{"formula": "monoclinic HfO2", "case": "interstitial tungsten atom (W_i), charge +2, atom: Hf with 7 O at 2.04 to 2.31 Å and 1 W at 2.55 Å, 2.5 Å from the defect", "xc": "PBEsol ΔSCF on r²SCAN geometries", "remark": "such values missed their lab check, which had only other elements; the frozen core may make Hf's shifts 10 to 20% too large; less sure, as charge may have moved towards the hole", "Hf 4f XPS chemical shift relative to the defect-free host [eV]": -0.64}
{"formula": "a-HfO2 between two TiN(001) contacts (5.2 extra O/nm²)", "case": "Hf atom (bonded to 7 O at 2.07 to 2.48 Å and 1 Cl at 2.76 Å; bonded to the added Cl; 3.4 Å into the amorphous HfO2 from the electrode's outer plane) at Cl on O's site (2.3 Å into the amorphous HfO2 from the electrode's outer plane) in a stack", "xc": "r²SCAN ΔSCF", "remark": "atoms' shifts narrowly missed their lab check; one small model of the interface; the stack has a lower, rebuilt form; a final state screened by an electron from the metal, up to 1 eV under the poorly screened one; the shift's zero is unsure by a few tenths of an eV; the frozen core made Hf's shifts 21% too large in test molecules", "Hf 4f XPS peak shift toward higher binding energy relative to the mean line of defect-free a-HfO2 at 3–5.5 Å from the metal [eV]": 0.56}